Simulation summary

According to r2SCAN, orthorhombic Sr4Pt2Cd6Al5Ga3 (space group Fmm2) has a mass per unit volume of 6.380 g/cc, a mean NN distance of 2.799 Å, a unit-cell parameter a of 9.028 Å, a b-axis lattice constant of 9.068 Å, a c-axis length of 22.37 Å and a mean interatomic distance between gallium and its 4 nearest neighbouring atoms of 2.742 Å. At the HSE06 level, KNaTa2O6 (space group P4/mmm) shows a mass per unit volume of 6.928 g/cc, a mean NN distance of 2.145 Å, a unit-cell parameter a of 5.607 Å, a c-axis length of 3.964 Å and a mean interatomic distance between tantalum and its 6 nearest neighbouring atoms of 1.982 Å. According to PBEsol, monoclinic Cd2Zn3TeSSe3 (space group Pm) has a mass per unit volume of 5.427 g/cc, a mean NN distance of 2.463 Å, a unit-cell parameter a of 7.121 Å, a b-axis lattice constant of 4.136 Å, a c-axis length of 17.14 Å and an angle between the a and c axes of the conventional cell of 97.71 °. According to PBEsol, orthorhombic Hf5ZrVSb2 (space group Amm2) has a mass per unit volume of 11.44 g/cc, a mean NN distance of 2.810 Å, a unit-cell parameter a of 3.653 Å, a b-axis lattice constant of 13.23 Å, a c-axis length of 7.678 Å and a mean interatomic distance between zirconium and its 2 nearest neighbouring atoms of 2.603 Å. According to PBEsol, orthorhombic Gd3Pd3CdSn2 (space group Amm2) has a mass per unit volume of 9.830 g/cc, a mean NN distance of 2.847 Å, a unit-cell parameter a of 3.937 Å, a b-axis lattice constant of 13.00 Å, a c-axis length of 7.530 Å and a mean interatomic distance between tin and its 4 nearest neighbouring atoms of 2.774 Å. At the r2SCAN level, tetragonal Zr2TiSi2 (space group P4/mbm) shows a mass per unit volume of 5.378 g/cc, a mean NN distance of 2.598 Å, a unit-cell parameter a of 6.866 Å, a c-axis length of 3.752 Å, a mean interatomic distance between titanium and its 4 nearest neighbouring atoms of 2.712 Å and a mean interatomic distance between zirconium and its 4 nearest neighbouring atoms of 2.754 Å. According to r2SCAN, Ag3Br2Cl3 (space group Cm) has a mass per unit volume of 4.782 g/cc, a mean NN distance of 2.497 Å, a unit-cell parameter a of 11.50 Å, a b-axis lattice constant of 6.196 Å, a c-axis length of 8.036 Å and an angle between the a and c axes of the conventional cell of 134.3 °. At the r2SCAN level, tetragonal ZrTi2Fe2Cu (space group I4mm) shows a mass per unit volume of 7.029 g/cc, a mean NN distance of 2.598 Å, a unit-cell parameter a of 4.261 Å, a c-axis length of 18.85 Å, a mean interatomic distance between zirconium and its 8 nearest neighbouring atoms of 2.683 Å and a mean interatomic distance between titanium and its 8 nearest neighbouring atoms of 2.632 Å. According to PBEsol, monoclinic YScAl4N6 (space group Pm) has a mass per unit volume of 4.535 g/cc, a mean NN distance of 2.090 Å, a unit-cell parameter a of 5.260 Å, a b-axis lattice constant of 3.046 Å, a c-axis length of 7.445 Å and an angle between the a and c axes of the conventional cell of 90.17 °. At the PBEsol level, AlIn7 (space group P-6m2) shows a mass per unit volume of 6.993 g/cc, a mean NN distance of 3.231 Å, a unit-cell parameter a of 6.517 Å, a c-axis length of 5.363 Å, a mean interatomic distance between aluminum and its 12 nearest neighbouring atoms of 3.256 Å and a mean interatomic distance between indium and its 12 nearest neighbouring atoms of 3.269 Å. According to HSE06, Cu2CdSiTe4 (space group Pmn21) has a mass per unit volume of 5.711 g/cc, a mean NN distance of 2.579 Å, a unit-cell parameter a of 8.658 Å, a b-axis lattice constant of 7.378 Å, a c-axis length of 7.082 Å and a mean interatomic distance between tellurium and its 4 nearest neighbouring atoms of 2.645 Å. As measured, Cu2CdSiTe4 (tetragonal, I-42m) has a density of 5.8811 g/cm³ (calculated from X-ray cell). At the HSE06 level, Zr2SiGeO8 (space group I-4m2) shows a mass per unit volume of 5.034 g/cc, a mean NN distance of 1.755 Å, a unit-cell parameter a of 6.662 Å, a c-axis length of 6.111 Å and a mean interatomic distance between zirconium and its 4 nearest neighbouring atoms of 2.132 Å. At the r2SCAN level, monoclinic NiPt3Si4 (space group Pm) shows a mass per unit volume of 10.98 g/cc, a mean NN distance of 2.370 Å, a unit-cell parameter a of 5.460 Å, a b-axis lattice constant of 3.548 Å, a c-axis length of 5.906 Å and an angle between the a and c axes of the conventional cell of 90.20 °. According to r2SCAN, orthorhombic PtPd4AgAu3 (space group Imm2) has a mass per unit volume of 15.16 g/cc, a mean NN distance of 2.804 Å, a unit-cell parameter a of 3.957 Å, a b-axis lattice constant of 8.543 Å, a c-axis length of 8.548 Å and a mean interatomic distance between silver and its 12 nearest neighbouring atoms of 2.841 Å. According to HSE06, triclinic Cd2SnSe3S (space group P1) has a mass per unit volume of 5.096 g/cc, a mean NN distance of 2.512 Å, a unit-cell parameter a of 5.799 Å, a b-axis lattice constant of 5.826 Å, a c-axis length of 7.170 Å and a mean interatomic distance between selenium and its 3 nearest neighbouring atoms of 2.628 Å. At the PBEsol level, Ru4Co4Ni3Rh (space group Fmm2) shows a mass per unit volume of 10.81 g/cc, a mean NN distance of 2.444 Å, a unit-cell parameter a of 5.155 Å, a b-axis lattice constant of 7.214 Å, a c-axis length of 15.18 Å and a mean interatomic distance between nickel and its 12 nearest neighbouring atoms of 2.545 Å.